Formula  Space group  Case  Theory  Remark  Result
ZnGePAs  Cc, No. 9  (010) face, t_film = 15.7 Å  r2SCAN+D3(BJ)  -  surface energy 0.96 J/m2
TiZrCSe  P6_3mc, No. 186  B_{C} defect, 1 out of 8  TM  doubtful: it includes the strain energy of another functional's geometry  substitution energy 0.64 eV
B4P3As  I-42m, No. 121  -  r²SCAN  doubtful  mean electron mass 0.30 m_e
PdLaSb2  P4/nmm, No. 129  (100) face, t_film = 8.9 Å  r²SCAN  -  surface energy 0.81 J/m2